DFT results

Within PBEsol on HSE06 geometries, the F-H pair (F_i–H_i) in hexagonal gallium mononitride (charge +1, spin 1/2, about C1 symmetry, nucleus: H with 1 N at 1.02 Å, part of the defect, 1.02 Å from the atom with the most spin) (remark: a lower, rearranged state exists) is found to have a ¹H Fermi contact coupling of -38.8 MHz, a ¹H anisotropic hyperfine constant b (A∥ = a + 2b) of 24.5 MHz and a net spin within the atom's Voronoi cell of 0.045 electrons. Within r2SCAN+rVV10//rev-vdW-DF2, the decomposition of chemisorbed or physisorbed CH4 to surface-bound CH3 and H on Hf/N-terminated HfN(100) (remark: the same calculation in rev-vdW-DF2 missed its lab check) is found to have an energy of the activated complex relative to the reactant in the gas phase of 0.99 eV. Within transition-state theory on ωB97M(2)//PBE0-D3(BJ) with Lindemann falloff, the gas-phase reaction CH3NC(CH3)NCH2 → CH3NCCH2 + CH2NH (remark: the same calculation in ωB97M-V missed its lab check on main-group rates) is found to have a common logarithm of the gas-phase rate coefficient in s⁻¹ at 300 °C, N2 pressure 100 Pa of -14.9. La2NiGa10 in I4/mmm (r2SCAN structure) was studied in HSE06 + Boltzmann transport with a constant mean free path (remark: the same calculation in r2SCAN missed its lab check; a component's sign depends on the scattering that is assumed; so anisotropic that a polycrystal's value can lie far from the mean), where its ordinary Hall effect (OHE) coefficient in a weak a-axis magnetic field at 295 K (negative for electrons) equals 13.5 ×10⁻¹⁰ m³/C, its ordinary weak-field Hall coefficient at 295 K with the field along the c axis (negative for electron-like carriers) equals 1.03 ×10⁻¹⁰ m³/C and its ordinary RH at 295 K (low-field limit, directional average, negative if electron-like) equals 9.34 ×10⁻¹⁰ m³/C. Within DFT-LDA, tetragonal (P42/nmc) HfO2 with La on 6.25% of the cation sites, compensating vacancies on 1.56% of the O sites and uncompensated vacancies on 3.12% of the O sites (stress-free, one quasi-random Hf30La2O61 cell) (remark: not checked against measurements; the tetragonal cell is distorted, and is tetragonal only on average) is found to have a mean high-frequency relative permittivity of 5.59. Within DFT (r2SCAN), the B-F pair (B_Si–F_C) in 4H-carborundum (4H polytype, charge 0, Cs symmetry, atom: the defect's B, with 3 C as neighbours) is found to have an Einstein frequency along the stiffest axis (all other atoms fixed) of 750 cm-1, a ν̃_E (intermediate-stiffness axis, all other atoms fixed) of 715 cm-1 and a single-atom vibrational frequency in the softest direction with all other atoms frozen of 604 cm-1. Within HSE06 on r2SCAN geometries, a Ga atom (bonded to 4 O; 3.75 Å from the defect) at an O vacancy holding one H (charge -1; as H on metal; the missing O was bonded to 2 Ga and 1 Zn; nearest metals In at 1.8 Å, Zn at 2.1 Å, Ga at 2.7 Å, In at 3.0 Å and Ga at 3.1 Å) in amorphous InGaZnO_x (In/Ga/Zn molar ratio 1/1/2) (remark: such values missed their lab check; a learned potential made the glass; it may ionize in a larger cell; metals trap two of the electrons, and in HSE06 such forms are almost never as stable as charge +1; the sign means little, as η is near 1) is found to have a NQCC C_Q for Ga-71 of 17.2 MHz. initially bare bixbyite In2O3(111), after adsorbing 6.8 HF per nm² (1.78 nm² cell) was studied in r2SCAN+rVV10 (remark: a rebuilt layer, which a real surface needn't reach), where its mean net atomic charge (Bader) of added F with 2 In neighbours equals -0.79 e and its d(F-In), mean for added F bonded to 2 In equals 2.226 Å.